Computed values

CaAuGaAl (C2/m, monoclinic), 197Au Mössbauer spectrum / DFT (r2SCAN) / Au quadrupole splitting: -0.95 mm/s / Vzz(Au): -8.19 ×10²¹ V/m² / ηQ(Au): 0.74
RbNa₂AuO₂ (Pnnm, orthorhombic), 197Au Mössbauer spectrum / DFT (r2SCAN) / Au quadrupole splitting: -5.94 mm/s / Vzz(Au): -56.0 ×10²¹ V/m² / ηQ(Au): 0.00
NbFeIrAl (F4̄3m, cubic), 193Ir Mössbauer spectrum / DFT (r2SCAN) / Ir quadrupole splitting: -0.24 mm/s / Vzz(Ir): -1.54 ×10²¹ V/m² / ηQ(Ir): 0.00
IrTe7Br7 (P-1), 193Ir Mössbauer spectrum / r2SCAN+rVV10 / Ir quadrupole splitting: -0.57 mm/s / Vzz(Ir): -3.69 ×10²¹ V/m² / ηQ(Ir): 0.15
AgIrF₅ (C2/c, monoclinic), 193Ir Mössbauer spectrum / DFT (r2SCAN) / Ir quadrupole splitting: -2.40 mm/s / Vzz(Ir): -14.2 ×10²¹ V/m² / ηQ(Ir): 0.79
Zr3AuAl3 (Cmcm), 197Au Mössbauer spectrum / DFT (r2SCAN) / Au quadrupole splitting: -0.70 mm/s / Vzz(Au): -6.51 ×10²¹ V/m² / ηQ(Au): 0.29
IrPdPt2 (P4/mmm), 193Ir Mössbauer spectrum / DFT (r2SCAN) / Ir quadrupole splitting: 0.15 mm/s / Vzz(Ir): 0.95 ×10²¹ V/m² / ηQ(Ir): 0.00
Ta₂IrPd (P4/mmm, tetragonal), 193Ir Mössbauer spectrum / DFT (r2SCAN) / Ir quadrupole splitting: -0.12 mm/s / Vzz(Ir): -0.78 ×10²¹ V/m² / ηQ(Ir): 0.00